First-principles data

At the DD-PBE0 on HSE06 geometries level, Mg on Ga's site next to Zn on Ga's site in wurtzite GaN (P63mc) (charge 0, spin 1, about Cs symmetry) (remark: probably depends on the cell's size) shows a net spin on all the Ga atoms of -0.07 electrons, a net spin on all the Mg atoms of 0.01 electrons, a net spin on all the N atoms of 2.00 electrons and a net spin on all the Zn atoms of 0.06 electrons.
According to HSE, the Ga_Hf-Ga_Hf complex in ordered Hf0.5Zr0.5O2 (Pc) (polar orthorhombic polymorph, (001) planes occupied alternately by hafnium and zirconium, defect with net charge -1, electron spin 1/2 and symmetry close to C1) (remark: this charge is never the stable one) has a net spin on all the Ga atoms of -0.01 electrons, a net spin on all the Hf atoms of 0.00 electrons, a net spin on all the O atoms of 1.03 electrons and a net spin on all the Zr atoms of -0.01 electrons.